Sn$_{5}$Zn$_{2}$Cd$_{3}$Cu$_{10}$S$_{20}$ [C2, monoclinic] was studied in r²SCAN, where its formation energy equals -0.54 eV/atom.
Within r2SCAN+rVV10, V$_{2}$Te$_{2}$O$_{9}$ [Fdd2, orthorhombic] is found to have a formation energy of -1.87 eV/atom.
PdNb$_{2}$Ta$_{2}$ [I4/mmm, tetragonal] was studied in r²SCAN, where its formation energy equals -0.08 eV/atom.
Within r2SCAN+rVV10, MoTa [Pm-3m, cubic] is found to have a formation energy of -0.20 eV/atom.
Within r²SCAN, Ba2HfTiO6 [Fm-3m] is found to have a formation energy of -3.53 eV/atom.
Within r2SCAN+rVV10, HfSnTe4 [Cmc2_1] is found to have a formation energy of -0.57 eV/atom.
Within HSE06, GaZnAgS$_{3}$ [C222$_{1}$, orthorhombic] is found to have a formation energy of -0.74 eV/atom.
Within r²SCAN, body-centered tetragonal Pa is found to have a formation energy of 0.00 eV/atom.
CuZr$_{2}$Ge$_{4}$ [Cmcm, orthorhombic] was studied in r²SCAN, where its formation energy equals -0.56 eV/atom.
Within r²SCAN, Sc5Au4Tl [R-3m] is found to have a formation energy of -0.74 eV/atom.
Within r²SCAN, Ca6Ir2In [Immm] is found to have a formation energy of -0.39 eV/atom.
Zn$_{17}$Lu$_{2}$ [R-3m, rhombohedral] was studied in r²SCAN, where its formation energy equals -0.24 eV/atom.
Within r2SCAN+rVV10, Sn$_{2}$MnSe$_{4}$ [R-3m, rhombohedral] is found to have a formation energy of -0.56 eV/atom.
Within r²SCAN, MgPd2Au [Fm-3m] is found to have a formation energy of -0.50 eV/atom.
ErBiO3 [Ibca] was studied in r²SCAN, where its formation energy equals -2.55 eV/atom.
Au$_{2}$Sr$_{4}$BaO$_{8}$ [I4/mmm, tetragonal] was studied in r²SCAN, where its formation energy equals -2.19 eV/atom.
PdSr$_{2}$O$_{3}$ [Immm, orthorhombic] was studied in HSE06, where its formation energy equals -2.13 eV/atom.
CoCa$_{16}$Si$_{7}$O$_{32}$ [P1, triclinic] was studied in r²SCAN, where its formation energy equals -3.19 eV/atom.
NbBa$_{2}$Li$_{3}$N$_{4}$ [C2/c, monoclinic] was studied in r2SCAN+rVV10, where its formation energy equals -1.03 eV/atom.
NdLiS$_{2}$ [P2$_{1}$/c, monoclinic] was studied in r2SCAN+rVV10, where its formation energy equals -2.08 eV/atom.
Nb$_{2}$NiMg$_{2}$O$_{8}$ [C2/c, monoclinic] was studied in r²SCAN, where its formation energy equals -2.69 eV/atom.
Sm4Cu5P7 [I-42m] was studied in r²SCAN, where its formation energy equals -0.92 eV/atom.
Ti$_{2}$CrO$_{6}$ [P-31m, trigonal] was studied in r2SCAN+U+rVV10, where its formation energy equals -2.76 eV/atom.
Al$_{2}$Fe$_{3}$Mn$_{4}$ [P-1, triclinic] was studied in r²SCAN, where its formation energy equals -0.08 eV/atom.